DFT results

According to r2SCAN with semicore states, an O atom (bonded to 1 In, 1 Ga and 1 Zn at 1.83 to 2.10 Å) in amorphous InGaZnO4 (cooled at 3 K/ps) (defect-free, quenched sample 7) (remark: such values missed their lab check; a learned potential made the glass) has a quadrupole coupling C_Q of ¹⁷O of 4.83 MHz.